Calculated properties

We ran r2SCAN, of the electrons alone, at long wavelengths on Bi<sub>2</sub>S<sub>3</sub> (bismuth sulfide) (space group P-3m1) and found that its optical birefringence is 0.927 and its refractive index (RI) is 3.310.
We ran r2SCAN+U on Li4Ni3FeO8 (space group P-1) and found that its ΔH<sub>f</sub> is -1.60 eV atom⁻¹.
We ran r2SCAN on the tantalum molybdenum sulfide TaMo<sub>2</sub>S<sub>6</sub> (space group Cm) and found that its volume per atom is 19.2 Å^3/atom.
When Sb2Te3 (space group C2/m) is calculated with rev-vdW-DF2, the magnetization M is 0.00 μ_B/atom.
When the sodium thallium oxide NaTlO (space group P2<sub>1</sub>/m) is calculated with r2SCAN+rVV10, the magnetization M is 0.00 μ_B/atom.
We ran PBE on intermetallic TiRuSn (space group F-43m) and found that its volume per atom is 19.8 Å^3/atom.
When the zirconium tin oxide ZrSnO<sub>3</sub> (space group R-3) is calculated with vdW-DF-cx, the calculated energy band gap is 2.17 eV.
When CaGeP<sub>2</sub>Se<sub>6</sub> (space group P2<sub>1</sub>) is calculated with r2SCAN, the maximum longitudinal piezoelectric stress coefficient is 0.29 C/m2, the piezoelectric charge coefficient d<sub>33</sub> along the direction of its maximum is 7.1 pC/N, the piezoelectric voltage coefficient g<sub>33</sub> along the direction of its maximum is 62.7 mV m/N, the maximum shear piezoelectric coefficient is 9.4 pC/N, the hydrostatic piezoelectric coefficient d<sub>h</sub> is 8.1 pC/N and the maximum electromechanical coupling coefficient k_t² is 1.8 %.